DFT results

Mo3WTe4SSe3 (Pm, no. 6) was studied in PET-OMAD-S (machine-learned potential) (remark: doubtful: it includes the strain energy of another functional's geometry), where its energy relative to the composition-weighted average of WMo3S5Se3 and WMo3Te5Se3 in their Pm forms equals 4.849 meV atom⁻¹.
Mo3WTeS4Se3 (Pm, no. 6) was studied in PET-OMAD-S (machine-learned potential) (remark: doubtful: it includes the strain energy of another functional's geometry), where its energy relative to the composition-weighted average of WMo3S5Se3 and WMo3Te5Se3 in their Pm forms equals 0.709 meV atom⁻¹.